{"formula": "NaZn2AlSeS3", "sg": "Cm", "xc": "PET-MAD-S 1.6 (machine-learned potential)", "formation energy from the elements [eV/atom]": -1.14}
{"formula": "rock-salt InP", "sg": "Fm-3m", "case": "indium-site iridium, x_Ir = 6.25%", "xc": "optB88-vdW", "density of states within about 0.4 eV of the Fermi energy [states/eV per atom]": 0.462}
{"formula": "Mg7BiTe8", "sg": "P-4m2", "case": "far pair", "xc": "MS-B86bl", "remark": "doubtful: the cell, or its vacuum, may be too small for this result", "energy of the pair relative to the two isolated defects [eV]": -0.358}
{"formula": "Sc2Hf2Ir3", "sg": "R-3m", "case": "iridium-site palladium (11-fold site), substituted fraction x = 1/21", "xc": "TM", "density of states within about 0.4 eV of the Fermi energy [states/eV per atom]": 0.388}
{"formula": "Cs2NbClI5", "sg": "I4mm", "xc": "r²SCAN", "density of states within about 0.4 eV of the Fermi energy [states/eV per atom]": 0.783}
{"formula": "Hf4S4Se3Te", "sg": "P3m1", "case": "sulfur-site chlorine (site 1 of 4), substituted fraction x = 1/12", "xc": "HSE06+D3(BJ)", "ΔE_sub [eV]": 0.39}
{"formula": "Au4Ga3Sn3", "sg": "P3m1", "xc": "PET-OMAD-S (machine-learned potential)", "bulk modulus B [GPa]": 82}
{"formula": "Ba2In2Bi2P (010) surface", "sg": "C2/m", "case": "4.3 Å thick film", "xc": "HSE06", "density of states within about 0.2 eV of the Fermi energy [states/eV per atom]": 0.511}
{"formula": "Li2YScSe4", "sg": "P2/m", "case": "scandium-site hafnium, substituted fraction x = 1/4", "xc": "TM", "remark": "doubtful: it includes the strain energy of another functional's geometry", "ΔE_sub [eV]": 1.41}
{"formula": "ZrTi2NiSi4", "sg": "Pm", "xc": "vdW-DF", "remark": "doubtful: it includes the strain energy of another functional's geometry", "formation energy from the elements [eV/atom]": -0.43}
{"formula": "CaLa4Te5", "sg": "I4/mmm", "xc": "HISS", "calculated bandgap energy [eV]": 0.00}
{"formula": "V4AuCuC2", "sg": "P-6m2", "xc": "HSE06", "density of states within about 0.2 eV of the Fermi energy [states/eV per atom]": 0.529}